Computed values

Formula & Symmetry & System & Method & Remark & Result \\
\hline
V_O near the SiO2/Si(110) interface & - & 2.6 Å into the amorphous SiO2 from interface 1, total charge 0, reaction: Si-Si + a free H atom → Si• + H-Si, or a bridge of H & LC-ωPBE & one path at one site in one model; not checked against measurements & energy of the initial state relative to the neutral site alone and a free H atom 0.22 eV; energy of the transition state relative to the neutral site alone and a free H atom 2.11 eV; energy of the final state relative to the neutral site alone and a free H atom -1.02 eV \\
rutile SnO2 & P42/mnm & Au on Sn's site, charge 0, spin 1/2, about C2h symmetry, nucleus: O with 1 Au at 2.03 Å and 2 Sn at 2.07 to 2.10 Å, 2.03 Å from the atom with the most spin, mean of 2 alike & DFT-HSE06 & - & principal ¹⁷O hyperfine value (smallest in size) -10.6 MHz; principal ¹⁷O hyperfine value (middle in size) -11.0 MHz; principal ¹⁷O hyperfine value (largest in size) -27.5 MHz; core-polarization part of the isotropic ¹⁷O hyperfine coupling 4.08 MHz \\
ZnInGaO4 (indium gallium zinc oxide) & No. 160 & Pt incorporated on the Ga sublattice (PtGa), ordered approximant, 1×10²⁶ neutral defects/m³, unpaired electrons per defect: 1 & PBEsol (partly with r2SCAN force constants) + T-matrix and Boltzmann transport & the same calculation in r2SCAN missed its lab check; leaves out scattering by the defect's spin or reorientation; the real, disordered material conducts heat much less well & mean phonon-defect scattering rate (0.5 THz) 0.13 ns⁻¹; mean phonon-defect scattering rate (1 THz) 3.8 ns⁻¹; mean phonon-defect scattering rate (1.5 THz) 110 ns⁻¹; mean phonon-defect scattering rate (2 THz) 100 ns⁻¹; mean phonon-defect scattering rate (3 THz) 62 ns⁻¹; mean phonon-defect scattering rate (4 THz) 64 ns⁻¹ \\
surface reaction CH3CH2I(ads) → C2H5(ads) + I(ads) on Cp-covered Ir(111) (1.9 Cp nm⁻²) & - & slab area 1.61 × 10⁻¹⁴ cm² per cell & optB88-vdW//rev-vdW-DF2 & the same calculation in rev-vdW-DF2 missed its lab check on clean surfaces' barriers; the layer has a lower arrangement that the search missed; any barrier to entering the layer is left out; further bonds break past the saddle & energy of the transition state relative to the gas-phase reactant -0.62 eV \\
Si2Cl6 adsorbed on Si(111), with one Cl on each top Si atom & - & coverage 0.87 per nm², intact & rev-vdW-DF2//r2SCAN+rVV10 & not checked against measurements & adsorption energy (negative if bound) -0.33 eV \\
ZrC (zirconium carbide) & No. 225 & vacancy-mediated migration of Pt, on the Zr sublattice, in a pair with one Zr vacancy & optB86b-vdW on r2SCAN geometries & not checked against measurements; a lower path may be missing; activation energies built on it missed their lab check & migration barrier (in all three dimensions) 5.64 eV; top of the highest hop in which the guest moves (above the lowest guest-vacancy pair) 4.00 eV \\
amorphous In-Ga-Zn oxide (In:Ga:Zn = 2:1:1) & - & O atom (neighbours Zn at 2.04 Å (which has 4 O), Zn at 2.10 Å (4 O), In at 2.15 Å (5 O), In at 2.16 Å (5 O); 3.14 Å from the defect) at an O vacancy with one H 2.0 Å away (charge 0; as H on metal; the missing O was bonded to 2 In and 2 Zn; the metals nearest to the vacant site are In at 2.1 Å, In at 2.2 Å, Zn at 2.2 Å, Zn at 2.4 Å and Zn at 3.4 Å) & HSE06 on r2SCAN geometries & not checked against measurements; a learned potential made the glass; it may ionize in a larger cell; this form is never the stable one in HSE06 & isotropic ¹⁷O hyperfine coupling -65.1 MHz; principal ¹⁷O hyperfine value (smallest in size) -56.9 MHz; principal ¹⁷O hyperfine value (middle in size) -57.2 MHz; principal ¹⁷O hyperfine value (largest in size) -81.2 MHz \\
dissociation of adsorbed (CH3)2NNH2 into adsorbed CH3N(CH2)NH2 and H on Mo(110) at an EtCp precoverage of 2.3 nm⁻² & - & slab area 1.75 × 10⁻¹⁴ cm² per cell & r2SCAN+rVV10//rev-vdW-DF2 & the same calculation in rev-vdW-DF2 missed its lab check on clean surfaces' barriers; the clean surface's cell may differ in width & energy of the transition state less that on the clean surface, both relative to the gas 1.10 eV \\